Simulation summary

Compound	Symmetry	Case	Method	Remark	Result
rhombohedral LaAlO3	R-3c	Mg on Al's site next to Sr on La's site, charge 0, atom: Mg with 6 O at 1.96 to 2.19 Å, part of the defect	r²SCAN ΔSCF	such values missed their lab check, which had only other elements; the frozen core may make Mg's shifts 10 to 20% too large	Mg 2p XPS chemical shift vs. Mg on the Al site (q = -1) 0.51 eV; Mg 2p BE shift due to initial-state effects, relative to the Mg-on-Al defect at q = -1 0.49 eV; final-state screening term in ΔE$_B$(Mg 2p) relative to Mg_Al(q = -1) 0.02 eV
corundum (Al$_2$O$_3$)	-	La–Mg defect pair (La$_{Al}$–Mg$_{Al}$), charge -1, atom: Mg with 6 O at 1.91 to 2.14 Å, part of the defect	PBEsol ΔSCF on r²SCAN geometries	such values missed their lab check, which had only other elements; the frozen core may make Mg's shifts 10 to 20% too large	Mg 2p XPS chemical shift vs. Mg on the Al site (q = -1) 0.11 eV
monoclinic ZrO$_2$	No. 14	Mg–Mg defect pair (Mg$_{Zr}$–Mg$_{Zr}$), charge -2, atom: Mg with 7 O at 2.03 to 2.34 Å, part of the defect	r²SCAN ΔSCF	such values missed their lab check, which had only other elements; the frozen core may make Mg's shifts 10 to 20% too large	Mg 2p XPS chemical shift vs. Mg on the Zr site (q = -2) 0.20 eV; Mg 2p BE shift due to initial-state effects, relative to the Mg-on-Zr defect at q = -2 0.20 eV; final-state screening term in ΔE$_B$(Mg 2p) relative to Mg_Zr(q = -2) 0.00 eV
InP	-	Mg–H defect pair (Mg$_{In}$–H$_{i}$), charge 0, atom: Mg with 1 H at 2.06 Å and 3 P at 2.44 to 2.45 Å, part of the defect	HSE06 ΔSCF on r²SCAN geometries	such values missed their lab check, which had only other elements; one k-point can split like atoms by about 0.3 eV; the frozen core may make Mg's shifts 10 to 20% too large	Mg 2p XPS chemical shift vs. Mg on the In site (q = -1) 0.86 eV